Calculated properties

With r2SCAN, we obtain for ThHfBr2Cl6 in C2, #5 a r2SCAN electronic dielectric constant of 3.58.

Calculations on tetragonal TlInSe2 in I4/mcm with r2SCAN yield a r2SCAN electronic dielectric constant of 8.48.

Calculations on zirconium trisulfide in P21/m, #11 with r2SCAN yield a r2SCAN electronic dielectric constant of 6.83.

With r2SCAN, we obtain for Li3Bi2O2F5 in Cmc21, #36 a r2SCAN electronic dielectric constant of 3.24.